1. LiAg3Br4 (space group C2/m): PBE0@PBE theoretical E_gap 3.25 eV